Within DFT (PBE), SiO2 (C2/c, no. 15) is found to have an electron band mass of 0.55 m_0. In experiments on SiO2 (amorphous), the electron mass is 0.5 m_e (film, tunnelling effective mass, thermally grown thin oxide, Fowler-Nordheim tunnelling). Within DFT-LDA, Mo2S3Se (P3m1) (-3% biaxial strain in the (0001) plane) is found to have an electron band mass of 0.45 m_0. cubic perovskite CaSnO3 was studied in DFT (PBEsol), where its electron band mass equals 0.22 m_0. La3Ti2N3O4 (I-4m2, no. 119) ((001) in-plane biaxial strain of -4.5%) was studied in DFT (PBE), where its electron band mass equals 0.50 m_0. ordered In0.5Ga0.5Se (P63mc, no. 186) was studied in RPBE+D3(BJ), where its electron band mass equals 0.09 m_0. ordered AlAs0.5Sb0.5 (R3m, no. 160) was studied in DFT (PBE), where its electron band mass equals 0.08 m_0. KScBr4 (Cmmm) (+3% shear strain between [001] and [100]) was studied in r2SCAN meta-GGA (remark: doubtful), where its electron band mass equals 1.85 m_0. ordered Mg0.75Zn0.25O (C2/m, no. 12) ((001) in-plane biaxial strain of -1.2%) was studied in DFT (PBEsol), where its electron band mass equals 0.32 m_0. Within DFT-LDA, KSn2Cl5 (I4/mcm) (at 1 GPa) is found to have an electron band mass of 0.43 m_0. PbSnO3 (P4mm, no. 99) was studied in rev-vdW-DF2, where its electron band mass equals 0.26 m_0. A sheet of PtSe2 was studied in DFT (PBEsol), where its electron band mass equals 0.27 m_0. Within rev-vdW-DF2, SnGe3Se4 (Cc) is found to have an electron band mass of 0.22 m_0. Within DFT-LDA, orthorhombic MgSiN2 (ε_biax = +3% in the (010) plane, all other strains zero) is found to have an electron band mass of 0.35 m_0. 3C-SiC (F-43m, no. 216) (uniaxial ε_[110] = +1.5%, ε⊥ = 0) was studied in r2SCAN meta-GGA (remark: doubtful: the result may have an error that comes from the set-up or the analysis), where its electron band mass equals 0.30 m_0. In the lab, unstrained SiC (zincblende, F-43m) shows an electron mass of 0.31 m_e. GeSi7 (Pmm2) (+1.5% shear strain between [100] and [010]) was studied in GFN1-xTB (tight binding) (remark: doubtful: the gap is so narrow that the bands may be inverted), where its electron band mass equals 0.35 m_0. ScGaO3 (C2/m, no. 12) (uniaxial [100] strain of -1%) was studied in DFT (PBE), where its electron band mass equals 0.45 m_0.